First-principles data

Y2AsN (space group No. 166) by r²SCAN -> formation energy -1.66 eV/atom
SrPtSb2 (space group No. 63) by r²SCAN -> ħω_p (r²SCAN) 4.25 eV, r2SCAN square-wire resistivity ρ (w = 8 nm, T = 300 K) 33.1 μΩ-cm, r2SCAN electron-phonon resistivity at 77 K in the Ziman approximation 8.74 μΩ-cm, Drude relaxation time at 300 K (r2SCAN) 7.0 fs, temperature coefficient of resistivity (TCR) due to electron-phonon scattering at 300 K, calculated with r2SCAN 0.340 % per K, ρ_max/ρ_min over crystal directions 5.05
Mg2SeS (space group R3m), (11-20) surface by r²SCAN -> E_vac − E_VBM 6.43 eV
InS (space group Fm-3m), (331) surface by r²SCAN (remark: perhaps lowered by a distortion) -> surface energy γ 0.01 J m⁻²
YAgO2 (space group No. 166) by HSE06 -> computed band gap E_g 2.67 eV
Zn2SnON2 (space group No. 119) by r²SCAN -> r2SCAN electronic dielectric constant 6.85
YCuSnSe3 (space group R3m) by r²SCAN -> calculated density 5.63 g/cc, formation energy ΔE_cp relative to the most competing phases 76 meV per atom, cohesive energy per atom 4.19 eV/atom
Be4B6O12S (space group No. 186) by r²SCAN -> bulk modulus B_0 184 GPa
Hf2CoCuSn2 (space group No. 112) by r²SCAN -> κ_L along a at 300 K (BTE, r2SCAN) 11.46 W/m-K, BTE-calculated b-direction phonon thermal conductivity κ_ph at 300 K in r2SCAN 11.46 W/m-K, c-axis lattice thermal conductivity at 300 K from the Boltzmann transport equation with r2SCAN 12.02 W/m-K, phonon mean free path at which the normalized cumulative κ_L reaches 0.5 (BTE with r2SCAN, T = 300 K) 96.0 nm, lattice contribution to the thermal conductivity at 300 K (directional average, single isotope per element, r2SCAN + BTE) 11.87 W/m-K, 4ph scattering rate Γ_4ph normalised by the total rate for heat-carrying modes at 300 K (BTE with r2SCAN force constants) 2.6 %
HgZn2SbI3 (space group Pmm2) by r2SCAN+rVV10 -> modulus of rigidity (G) 9 GPa, Young's modulus of elasticity 24 GPa
LaZnAl3As4O (space group No. 156) by PBEsol -> magnetic moment 0.00 Bohr magnetons per atom
YBiTe (space group No. 156) by r2SCAN+rVV10 -> magnetic moment 0.00 Bohr magnetons per atom